Computed values

Formula	Symmetry	Functional	Result
Mn1 Si1 Te3	R-3, #148	r2SCAN+rVV10	DOS-weighted average of E − EF over occupied Te 5p states -2.79 eV
Ag2 Cs2 Te4 U1	C2/m, #12	r2SCAN+rVV10	μ_U 2.19 Bohr magnetons